| Formula | Space group | System | Theory | Remark | E_surf [J m-2] | expt. |
|---|---|---|---|---|---|---|
| tetragonal Sc₄Co | I4/m, no. 87 | (101) surface, 8.9 Å film | DFT-LDA | doubtful: it includes the strain energy of another functional's geometry | 1.70 | - |
| tetragonal RuRh₂Ga₃ | P4/mmm, no. 123 | (101) surface, 8.5 Å film | r2SCAN+D3(BJ) | - | 2.62 | - |
| rhombohedral V₃N₂ | R-3c, no. 167 | (0001) surface, 4.7 Å film | hybrid DFT (HSE06) | doubtful: it includes the strain energy of another functional's geometry | 2.77 | - |
| orthorhombic PtSnS | Pca2₁, no. 29 | (100) surface, 12.2 Å film | DFT (PBEsol) | - | 1.16 | - |
| tetragonal EuNiGe₃ | I4mm, no. 107 | (100) surface, 8.6 Å film | hybrid DFT (HSE06) | doubtful: it includes the strain energy of another functional's geometry | 0.85 | - |
| Pb2CdSeTe2 | C2/m | (110) surface, 4.2 Å film | DFT-LDA | doubtful: it includes the strain energy of another functional's geometry | 0.34 | - |
| trigonal In₂Au₂Sn | P-3m1, no. 164 | (0001) surface, 12.8 Å film | DFT (PBEsol) | - | 0.43 | - |
| α-Co | P6₃/mmc, no. 194 | (0001) surface, 17.9 Å film | DFT (PBEsol) | - | 2.52 | Co (β (HCP), P63/mmc): mean surface energy 2.1 J/m² |
| tetragonal KRh₂P₂ | I4/mmm, no. 139 | (100) surface, 7.8 Å film | r2SCAN+D3(BJ)-ATM | - | 1.30 | - |
| cubic CaLaAuZn | F-43m, no. 216 | (110) surface, 7.7 Å film | PET-OMAD-S (machine-learned potential) | - | 0.71 | - |
| triclinic Ti₁₃Ni₂ | P-1, no. 2 | (110) surface, 8.3 Å film | r2SCAN+rVV10 | doubtful: it includes the strain energy of another functional's geometry | 2.41 | - |
| SrCa2Cu9 | C2/m | (100) surface, 4.2 Å film | r2SCAN+D3(BJ) | - | 1.27 | - |
| orthorhombic MgCdZnSe₃ | Imm2, no. 44 | (010) surface, 8.3 Å film | PET-OMat-S (machine-learned potential) | - | 0.32 | - |
| hexagonal Sc₃Ru₃Ge₂Si | P-62m, no. 189 | (10-10) surface, 6.0 Å film | WC | doubtful: it includes the strain energy of another functional's geometry | 2.20 | - |
| orthorhombic K₂BC₃N₃ | Fdd2, no. 43 | (010) surface, 13.3 Å film | DFT (PBEsol) | - | 0.19 | - |
| tetragonal CrZn₄ | I4/m, no. 87 | (110) surface, 12.6 Å film | HSE12s | doubtful: it includes the strain energy of another functional's geometry | 0.93 | - |